| formula | method | separation work [J/m²] | minimum interfacial distance [Å] | interface dipole barrier [eV] |
|---|---|---|---|---|
| CaO(100) grown on Zr₃GeO₈(001) | r2SCAN+rVV10 | 1.37 | 2.34 | -2.34 |
| Pm-3m BaZrO3(100) on P42/nmc ZrO2(001) | r2SCAN+rVV10 | 1.52 | 1.99 | -0.907 |